Computed values

## tetragonal VRhNi2 [P4/mmm, no. 123]
PET-OMat-S (machine-learned potential) results
Voigt–Reuss–Hill shear modulus: 109.8 GPa
E_VRH: 281.4 GPa
elastic stiffness coefficient c11: 322.7 GPa
elastic stiffness coefficient c12: 171.5 GPa
elastic stiffness coefficient c13: 157.4 GPa
elastic stiffness coefficient c33: 311.4 GPa

## Si4Ge3Sn [Amm2], neutral Si-on-Sn antisite, 32-atom cell
DFT-PBEsol results
theoretical HOMO-LUMO energy gap ΔEHL: 0.000 eV

## trigonal V3CoNi2Si3 [P3m1, no. 156], neutral silicon monovacancy (site 2 of 3), 36-atom cell
DFT-r2SCAN results
remark: doubtful
mean radial displacement of the defect's first coordination shell (positive outward): -0.021 Å
maximum atomic displacement in the host lattice: 0.222 Å

## MgIrZn2 [I4/mmm], (100) surface, 3.8 Å film
DFT-HSE06 results
remark: doubtful
DOS near EF (about ±0.2 eV): 0.442 states/eV per atom

## tetragonal AgCu4(110) surface [P4/nmm, no. 129], 7.6 Å film
DFT-PBEsol results
γ_surf: 1.54 J/m²

## orthorhombic BeCdSe2(010) surface [Pmc2_1, no. 26], 13.9 Å film
DFT-HSE06 results
theoretical Eg^dir: 2.658 eV

## Nb12Al3Sn [Pmmm]
DFT-PBEsol results
DOS near EF (about ±0.4 eV): 1.185 states/eV per atom

## orthorhombic Ag3AuSn4 [Cmce, no. 64]
DFT-PBEsol results
mean atomic volume: 22.5 A^3/atom

## trigonal RbSnInCl6(11-20) surface [P312, no. 149], 7.0 Å film
DFT-r2SCAN results
theoretical Eg^dir: 3.951 eV

## monoclinic TiSnSe2Te2 [P2/m, no. 10]
r2SCAN+D3(BJ) results
formation enthalpy: -0.62 eV/atom

## rhombohedral La4AgZn2Al(10-10) surface [R-3m, no. 166], 6.1 Å film
DFT-r2SCAN results
mean nearest-neighbour (NN) spacing: 3.019 Å
extent of the slab's atomic coordinates along the surface normal: 4.076 Å
min. internuclear distance: 2.905 Å

## tetragonal Y8Al(110) surface [I4/mmm, no. 139], 7.4 Å film
DFT-PBEsol results
WF: 3.08 eV

## monoclinic GaAl4P4As(010) surface [Cm, no. 8], 3.9 Å film
DFT-PBEsol results
ionization potential (IP): 5.85 eV

## monoclinic NaMgLaTeO6 [P2_1/m, no. 11], lithium substituting for sodium, 1 in 4
SevenNet-l3i5 (machine-learned potential) results
substitutional energy: 0.14 eV

## monoclinic Zr3TiMo2N6(110) surface [C2/m, no. 12], 8.9 Å film
DFT-PBEsol results
WF: 2.70 eV

## SrMg2InGe [I4mm], (100) surface, 4.5 Å film
MVS results
DOS near EF (about ±0.2 eV): 0.411 states/eV per atom